Calculations on monoclinic P21/c HfO2 with 6.25% cation-site Fe doping and 1.56% of O sites vacant for charge compensation (fully relaxed, single Hf30Fe2O63 SQS) with PBEsol (remark: not checked against measurements) yield an energy referenced to the polar Pca21 structure of -63.4 meV per formula unit.
With PBE0-D3(BJ), we obtain for the gas-phase reaction AlMe2(NC4H8) → AlMe2 + NC4H8 (NC4H8: pyrrolidino) a d(Al-N) to the leaving ligand in the reactant of 1.777 Å, a total Mayer-Wiberg bond order to the leaving ligand of 0.93, a compliance-based force constant of the bond that breaks of 374 N/m, a Bader charge of the leaving ligand in the reactant of -0.80 e and an unrelaxed electronic dissociation energy of 400 kJ/mol.
With r2SCAN+rVV10, we obtain for the reaction In-O + HF → In-F + H-O of one molecule with one In-O bond in amorphous In2O3 (at one 2.24 Å bond picked for a low transition state, with the attacked In bonded to 5 O, and the leaving O to 4 In at angles of 97°, 101° and 135° to the bond, before the molecule comes) (remark: a learned potential made the glass) a net atomic charge on the attacked In (Bader) of 1.89 e and a Bader charge on the leaving O atom of -1.28 e.
Calculations on Sn in place of one Ni atom 0.1 Å below the Ni/Si-terminated NiSi(010) surface (axes b < a < c, Sn relaxes off the site) with BEEF-vdW on rescaled rev-vdW-DF2 geometries (remark: the same calculation in rev-vdW-DF2 missed its lab check on pure metals; metastable, as a structure with a displaced host atom lies lower) yield a substitution energy (Sn taken from solid α-Sn, Ni returned to ferromagnetic solid Ni) of 0.32 eV and an E_seg (vs. equivalent site 5.0 Å deep, negative when this site is preferred) of -3.62 eV.
Calculations on substitutional Cu on the Nb site in amorphous NbN (mean value over the sites sampled) with r²SCAN (remark: not checked against measurements; a learned potential made the glass; some hops end in hardly any well; only 2 sites gave a value; sites were chosen for an easy hop of the host's atom) yield a barrier to jump into a neighbouring Nb vacancy of 0.17 eV.
Calculations on an isolated pair of neutral He and Os atoms (lowest electronic state found, spin-unrestricted) with scalar-relativistic MP2 (remark: unlike r2SCAN's) yield a number of excess majority-spin electrons at a distance of 0.8 Å of 2, a number of excess majority-spin electrons at a distance of 0.9 Å of 2, a number of excess majority-spin electrons at a distance of 1 Å of 2, a number of excess majority-spin electrons at a distance of 1.1 Å of 2, a number of excess majority-spin electrons at a distance of 1.2 Å of 2 and a number of excess majority-spin electrons at a distance of 1.6 Å of 4.
With ωB97M-V/SMD//B3LYP-D4, we obtain for rupture of the Ge–Si bond of GeH2(SiH3)-SiH3 (a molecular model of SiGe) in water on attack by HO2⁻ (whose O–O linkage stays intact) (extra explicit H2O: 3, etchant: 1 mol/L, pathway: direct, no adduct) (remark: this method missed its lab check; the change with temperature is unreliable; rough, as its top isn't a saddle; ωB97M-V's barriers for Ge and SiGe are far above those from measured etch rates) an effective activation Gibbs energy at 80 °C (maximum rise above the lowest preceding minimum, reactants included) of 127.6 kJ/mol and a log10 of the pseudo-first-order Eyring rate constant per bond in s⁻¹ at 80 °C and 1 mol/L etchant of -6.0.
Calculations on a Ga atom (with a share of the trapped electrons; neighbours O at 1.92, 1.93 and 1.99 Å; nearest metal Zn at 2.52 Å; 1.44 Å from the defect) at an O vacancy (charge 0; the missing O was bonded to 1 In, 1 Ga and 1 Zn; nearest metals Ga at 1.4 Å, Zn at 1.6 Å, In at 2.4 Å, Ga at 3.1 Å and In at 3.4 Å) in amorphous In-Ga-Zn oxide (In:Ga:Zn = 1:3:2) with r²SCAN (remark: such values missed their lab check; a learned potential made the glass; the sign means little, as η is near 1) yield a C_Q(⁷¹Ga) of -15.6 MHz and an EFG asymmetry parameter η of 0.92.
With TASK on r2SCAN+rVV10 geometries, we obtain for phosphorus-doped 2H-MoS2 (P63/mmc) at a doping level of 7.7×10²⁰ atoms/cm³ (2.08% S-site substitution) (layered bulk, neutral dopants in a periodic supercell, undoped r2SCAN+rVV10 lattice parameters, without SOC) (remark: not checked against measurements; the band edge that is followed isn't the host's outermost in this method) a theoretical band gap Eg of the undoped host of 1.225 eV.
With DD-RSH-CAM, we obtain for interstitial N in alpha-quartz SiO2 (space group P3221) (remark: a lower state may be missing; the host's gap may be too wide; this method missed its lab check) a transition level ε(2+/1+) measured from the VBM of 3.43 eV, a transition level ε(2+/1+) measured down from the CBM of 7.49 eV, a transition level ε(1+/0) measured from the VBM of 4.14 eV, a transition level ε(1+/0) measured down from the CBM of 6.78 eV, a transition level ε(0/1−) measured from the VBM of 7.15 eV and a transition level ε(0/1−) measured down from the CBM of 3.77 eV.
Calculations on the isolated neutral O–Ti diatomic system (lowest unrestricted SCF solution located) with scalar-relativistic MP2 (remark: unlike r2SCAN's) yield a number of excess majority-spin electrons at a distance of 0.45 Å of 0.00.
With r2SCAN+rVV10//rev-vdW-DF2, we obtain for the reaction CH3N* → CH3* + N* on Al-terminated Al3Ta(110) (remark: not checked against measurements) a reaction energy with each species adsorbed separately of 0.42 eV.